Computed values

Experimentally, Fe2O3 (corundum, R-3c) has a bulk modulus of 206.6 GPa. When Fe2O3 [I212121] is calculated with r2SCAN+U, the bulk elastic modulus is 172 GPa.
We ran DFT (r2SCAN) on LaPd6Si3 [P63/m] and found that its computed band gap Eg is 0.00 eV.
We ran DFT (r2SCAN) on Zr4Ta2Mn7 [R-3m] and found that its formation energy is -0.10 eV atom⁻¹.
We ran r2SCAN+U+rVV10 on LiCoRh2F12 [R-3] (remark: the magnetic order is undecided) and found that its net spin moment is 0.38 Bohr magnetons per atom.
We ran DFT (r2SCAN) on Ba3LaCuAs4 [Pc] and found that its theoretical density is 5.35 g cm⁻³, its decomposition energy ΔEd (compound minus competing phases) is 47 meV atom⁻¹ and its cohesive energy Ec is 4.06 eV atom⁻¹.
When LaIn3O6 [P21/c] is calculated with DFT (r2SCAN), the formation energy is -2.30 eV atom⁻¹.
We ran DFT (r2SCAN) on HgCoF6 [Fm-3m] and found that its formation energy is -1.70 eV atom⁻¹.
When Ba2Sn2Te [I4/mmm] is calculated with DFT (r2SCAN), the net spin moment is 0.00 Bohr magnetons per atom.
When BaFe2S4 [Fddd] is calculated with DFT (r2SCAN), the bulk elastic modulus is 38 GPa.
When Cr2Ga3Si [Fmmm] is calculated with DFT (r2SCAN), the maximum local moment m_max is 1.80 μB, the saturation magnetic polarisation Js is 0.00 T, the abs((N_↑ − N_↓)/(N_↑ + N_↓)) at EF is 0.00 % and the energy change from FM to the most stable non-FM ordering is -12 meV per magnetic atom.
When Fe6WO12 [R-3] is calculated with DFT (r2SCAN), the theoretical density is 5.36 g cm⁻³, the decomposition energy ΔEd (compound minus competing phases) is 97 meV atom⁻¹ and the cohesive energy Ec is 5.41 eV atom⁻¹.
We ran r2SCAN+U on Li2MnGeO4 [Pmn21] and found that its formation energy is -2.18 eV atom⁻¹.
We ran hybrid DFT (HSE06) on Sc4V2O9 [P-3c1] and found that its cell volume per atom is 11.1 Å³ per atom.
When TiIn2Sn [P2/m] is calculated with DFT (r2SCAN), the theoretical density is 7.29 g cm⁻³, the decomposition energy ΔEd (compound minus competing phases) is 27 meV atom⁻¹, the cohesive energy Ec is 3.37 eV atom⁻¹ and the electronic density of states at the Fermi level N(EF) is 0.41 per eV per atom.
We ran r2SCAN+U on Fe2VO5 [C2/c] (remark: not an altermagnet) and found that its current spin polarization along the optimal direction is 0.00 %, its largest altermagnetic splitting between spin-up and spin-down bands is 0.00 eV and its avg. altermagnetic splitting ΔE_avg is 0.000 eV.
We ran DFT (r2SCAN) on Mn2Pd [C2/m] (remark: the magnetic order is undecided) and found that its net spin moment is 0.07 Bohr magnetons per atom.
We ran DFT (r2SCAN) on D03 Fe3Ge(111) and found that its surface energy per unit area is 1.91 J m-2.
We ran PET-MAD, harmonic, on a structure that the potential relaxed and DFT didn't on Ag2AlSn3Ge3 [Pmma] and found that its wavenumber of the lowest-lying q = 0 optical phonon computed with an ML potential (negative for an unstable mode) is 7 cm-1, its maximum phonon frequency at Γ from a machine-learned interatomic potential (no NAC) is 257 cm-1, its MLIP-predicted frequency of the softest cell-doubling mode (negative for an unstable mode) is 4 cm-1, its largest imaginary phonon frequency from a machine-learning potential (given as negative, 0 if none) is 0 cm-1, its maximum phonon frequency (machine-learning potential) is 283 cm-1 and its first moment of the normalised phonon DOS from a machine-learned potential is 141 cm-1.
When ZrO2 (P42/nmc) is measured, the density is 6.1 g/cm³ (tetragonal, high-temperature form). When ZrO2 (phase not stated) is measured, the cohesive energy is 7.573 eV per atom (heats of formation). When ZrO2 [P42/nmc] is calculated with DFT (r2SCAN), the theoretical density is 6.03 g cm⁻³, the decomposition energy ΔEd (compound minus competing phases) is 27 meV atom⁻¹ and the cohesive energy Ec is 7.51 eV atom⁻¹.
When ZrMoGa3 [P6222] is calculated with DFT (r2SCAN), the theoretical density is 7.88 g cm⁻³, the decomposition energy ΔEd (compound minus competing phases) is 107 meV atom⁻¹, the cohesive energy Ec is 4.32 eV atom⁻¹ and the electronic density of states at the Fermi level N(EF) is 0.40 per eV per atom.
We ran r2SCAN+U on SrMn3O4(100) [Cc] and found that its surface energy per unit area is 0.85 J m-2.
When Pt2Se [P21/m] is calculated with r2SCAN+rVV10, the net spin moment is 0.00 Bohr magnetons per atom.
We ran DFT (r2SCAN) on ScHfFe6(10-11) [P-6m2] and found that its surface energy per unit area is 2.28 J m-2.
When VMn2Co3B3 [Pmma] is calculated with DFT (r2SCAN), the net spin moment is 1.00 Bohr magnetons per atom.